Calculated properties

crystal & space group & case & functional & remark & result \\
\hline
amorphous In-Ga-Zn-O (In:Ga:Zn = 3:1:1) & - & Ga atom (bonded to 4 O; 3.59 Å from the defect) at an O vacancy holding one H (charge +1; as H on metal; the missing O was bonded to 3 In; nearest metals In at 2.0 Å, In at 2.1 Å, In at 2.2 Å, In at 3.2 Å and Ga at 3.6 Å) & DFT (r2SCAN) & such values missed their lab check; a learned potential made the glass & ⁷¹Ga C_Q -18.1 MHz; EFG asymmetry parameter η 0.29 \\
anatase TiO$_2$ supercell of 8 formula units with 1 Zn and 1 W substituting for Ti & - & lowest-energy config. found, stress = 0, SG P$\bar{4}$2m, ideal anatase axes, a ≤ b & DFT-LDA & the same calculation in PBEsol on the r2SCAN+rVV10 structure missed its lab check & electronic contribution to the permittivity along a 6.56; ε$_∞$ (E ∥ b) 6.56; optical dielectric constant along the c axis 5.93 \\
Al2O3 on 4H-SiC(0001) & - & Al atom (bonded to 4 O at 1.78 to 1.86 Å; 5.3 Å into the amorphous Al2O3 from the interface at the C face (000-1) of 4H-SiC) in a stack & r²SCAN ΔSCF on HSE06 geometries & atoms' shifts narrowly missed their lab check; one small model of the interface; the frozen core made Al's shifts 12% off in test molecules & Al 2p binding energy shift relative to the average inside the amorphous Al$_2$O$_3$ 0.52 eV \\
amorphous InGaZnO$_4$ & - & O atom (neighbours Ga at 1.87 Å (which has 4 O), Ga at 1.93 Å (4 O), Ga at 1.93 Å (4 O)), undefected host, quenched structure no. 3, broadening width 1 eV, energies corrected to reproduce the experimental peak in ZnO & r²SCAN with half a core hole & not checked against measurements; a learned potential made the glass & O K-edge absorption cross section at the 1st of 3 peaks 1.28 Mb; O K-edge absorption cross section at the 2nd of 3 peaks 0.75 Mb; O K-edge XANES intensity at the top of peak 3 of 3 (as a cross section) 0.48 Mb \\
complex of Ta_W and a nearby H adatom in unsupported monolayer 2H-WSe$_2$ & - & - & rev-vdW-DF2 & the same atoms are lower as another defect; not checked against measurements & pairing energy for neutral defects (> 0 is attractive) 1.33 eV \\
SiHF adsorbed on the (010) surface of NiSi with mixed Ni/Si termination (lattice parameters b < a < c) & - & - & RPBE//rev-vdW-DF2 & the same calculation in rev-vdW-DF2 missed its lab check & formation energy taking HF(g), SiH$_4$(g) and H$_2$(g) as reference states -1.72 eV \\
(111)-oriented CoSi$_2$ with a bare surface ending in the atomic planes Si, Co, Si & - & surface Co atom (bonded to 7 Si, and to C of the adsorbate; 0.3 Å below the adsorbate-free surface's top heavy atom) beside reacted Co(CO)3(NO) (split into C2CoNO3 (on Co and Si) and CO (on Co)), surface coverage 0.91 nm⁻² & r²SCAN+rVV10 & other products may be lower & shortest Co-Si bond distance 2.31 Å; longest Co–Si bond length 2.57 Å; Co–C bond length to the adsorbate 1.73 Å \\
zinc-blende InAs & F$\bar{4}$3m & B$_{\mathrm{In}}$, charge state q = 0 & PBEsol (partly with r²SCAN force constants) + T-matrix and Boltzmann transport & the same calculation in r2SCAN missed its lab check; the host's gap nearly or wholly closes in this functional & number density of defects degrading the 300 K lattice thermal conductivity by 10% 1.3e+19 cm⁻³; number density of defects degrading the 300 K lattice thermal conductivity by 50% 2.2e+20 cm⁻³ \\
amorphous In-Ga-Zn-O (In:Ga:Zn = 1:2:1) & - & Zn atom (bonded to 4 O; 2.47 Å from the defect) at interstitial H (charge +1; as a hydroxyl; nearest metals Zn at 2.5 Å, Zn at 2.5 Å, Zn at 2.5 Å, Ga at 3.2 Å and Ga at 3.2 Å) & HSE06 on r²SCAN geometries & such values missed their lab check; a learned potential made the glass & zinc-67 quadrupolar coupling C_Q 24.8 MHz \\
C at the coincidence interface of Mo(110) with β-Si3N4(0001) & - & one solute atom per 1.05 nm², matched at 15:2 surface cells, rotated by 19.5°, Si3N4 strained by 3.6% and 1.5% & DFT (r2SCAN) & not checked against measurements; an idealized interface, with no sites tried inside the Si3N4; the fracture surfaces are metastable & ΔE$_{FS}$ of an interstitial solute, bulk Mo site to Mo fracture surface (negative if bound) -1.59 eV \\
Ag on W's site in amorphous W2C & - & mean over sites & RPBE on r²SCAN geometries & not checked against measurements; a learned potential made the glass & ΔE$_{sub}$, reference: bulk Ag, bulk W 1.74 eV \\
a free-standing (100) film of 4 cation layers cut from θ (C2/m) Al2O3 & - & indexed on a 11.8 × 2.9 × 5.6 Å cell, bare & HSE06 on r²SCAN+rVV10 geometries & this method missed its lab check; the k-mesh can miss a band edge & depth of the bulk valence band maximum below the average of the two surface vacuum levels 7.83 eV \\
gas-phase dissociation LaEtCl2⁺ → LaCl2 + C2H5⁺ & - & - & ωB97M-V//ωB97X-D3(BJ) & not checked against measurements & D(0 K) 3.19 eV \\
elementary step PF$_3$* → PF$_2$* + F* on the Si-terminated (011) surface of IrSi (axes b < a < c) & - & - & harmonic transition-state theory on rev-vdW-DF2 & this method missed its lab check on barriers & log10 k$_{fwd}$ (s⁻¹) at 200 °C 8.4; log10 k$_{fwd}$ (s⁻¹) at 300 °C 9.0; log10 k$_{fwd}$ (s⁻¹) at 400 °C 9.5; log10 k$_b$ (s⁻¹ per site, unit coverages) at 300 °C -1.1; log10 of the reaction probability per gas-surface collision at 300 °C 0.0 \\
In-Zn-O in the amorphous phase (In:Zn at. ratio 1:3) & - & Zn atom (bonded to 4 O; 2.98 Å from the defect) at interstitial H (charge -1; as a hydroxyl; nearest metals Zn at 2.0 Å, Zn at 2.2 Å, Zn at 2.6 Å, In at 2.6 Å and Zn at 2.7 Å) & DFT (r2SCAN) & such values missed their lab check; a learned potential made the glass; it may ionize in a larger cell; metals trap two of the electrons, and in HSE06 such forms are almost never as stable as charge +1 & zinc-67 quadrupolar coupling C_Q 32.8 MHz; EFG asymmetry parameter η 0.44 \\
amorphous HfO$_2$ surface with an OH density of 6.7 nm⁻² & - & reaction [C2H5S]* + HfCp(NMe2)3 → NMe2* + [C2H5S]Hf(C5H5)(NMe2)2 (HfCp(NMe2)3 = (cyclopentadienyl)tris(dimethylamido)hafnium) at a full inhibitor layer of ethanethiol (bound by EtSH + OH* → C2H5S* + H2O; 3.3 per nm²), less one molecule per cell,, 10 Pa gas pressure, 1.19 nm² cell & transition-state theory on r²SCAN+rVV10 & not checked against measurements; one patch of a glass that a learned potential made; the separated products may be too high; with estimated vibrations & Arrhenius activation energy for product desorption into the gas phase at 250 °C 1.10 eV; log10 of the pre-exponential of the product desorption step in s⁻¹ at 250 °C 23.3; lg(k$_{des}$/s⁻¹) for gaseous product desorption, T = 250 °C 12.7 \\
charge-compensated Y/Ga co-doped polar orthorhombic Hf$_{0.5}$Zr$_{0.5}$O$_2$ (Pca2_1) with Y on 6.25% and Ga on 6.25% of cation sites and vacancies on 3.12% of O sites & - & stress-free, Hf$_{14}$Zr$_{14}$Y$_2$Ga$_2$O$_{62}$ SQS supercell, one configuration & r²SCAN+rVV10 & - & mean Z* of Y 3.95 e; mean Z* of Hf 5.16 e; mean Z* of Zr 5.26 e; mean Z* of Ga 3.43 e; mean Z* of O -2.59 e \\
a 5-layer stack of MoSe2 in AbA BcB CaC AbA BcB stacking & - & sites lettered from the bottom, anions in capitals & DFT-LDA & not checked against measurements & interlayer spacing between layers 1 and 2 from the bottom (nearest atomic planes) 3.039 Å; interlayer spacing between layers 2 and 3 from the bottom (nearest atomic planes) 3.047 Å; interlayer spacing between layers 3 and 4 from the bottom (nearest atomic planes) 3.046 Å; interlayer spacing between layers 4 and 5 from the bottom (nearest atomic planes) 3.039 Å \\
bare W(110) & - & tetrakis(dimethylamido)hafnium adsorbed on a full inhibitor layer of acetic acid (bound by AcOH → C2H3O2* + ½ H2; 7.4 per nm²), 1.48 nm² cell & r²SCAN+rVV10 & - & shortest distance from the molecule's H to an inhibitor's O 2.40 Å; height of the precursor Hf atom above the topmost heavy atom of the undisturbed layer 4.4 Å; Bader charge of the adsorbate 0.00 e \\
clean Si(001)-2×1 whose outermost atomic layer is Ge & - & reaction S (adatom) + Ge (top layer) → S (top layer) + Ge (adatom) (an adatom's exchange into the top layer), slab model with a 2.36 nm² lateral cell & HSE06-D3(BJ)//r²SCAN+rVV10 & not checked against measurements & energy change of the reaction -0.38 eV \\
Σ3 (111)[1$\bar{1}$0] symmetric tilt CSL boundary in CsCl-type RuAl with Al substituted by Ru & - & 0.62 nm² per antisite atom & DFT (r2SCAN) & not checked against measurements; the fracture surfaces are metastable & Rice-Wang change in work of separation per antisite atom, with the antisite atom left at its as-cleaved site (negative = embrittling) 0.02 eV; change in the work of separation per area (antisite atom left where the cleavage finds it) 0.01 J/m²; free-surface segregation energy from a substitutional site in bulk RuAl (negative if bound) (antisite atom left where the cleavage finds it) -0.32 eV \\
reaction Al(acac)(CH3)* → Al(acac)* + CH3* on Ni(111) & - & acac: acetylacetonate & rev-vdW-DF2 & this method puts whole depositions too far uphill & reaction energy at infinite separation of the adsorbed species 0.05 eV \\
H_O in a-GaZnO (Ga:Zn = 2:1) & - & q = 0, H–Ga = 1.65 and 1.79 Å, nearest O at 2.47 Å from H & DFT (r2SCAN) & a learned potential made the glass & H Bader charge -0.47 e \\
NbCl$_4$ + Cl⁺ + 2e⁻ channel in the electron ionization of gas-phase NbCl$_5$ & - & - & B2GP-PLYP-D3(BJ)//ωB97X-D3(BJ) & not checked against measurements & thermochemical threshold at 0 K 15.89 eV \\